Simulation summary

We ran DFT (r2SCAN) on As_Pt at the (111) intrinsic stacking fault in Pt (space group #225) (remark: this method missed its lab check; a lower structure may be missing) and found that its change in fault energy per 1% of sites, estimated for a dilute random solid solution is -13.9 mJ/m².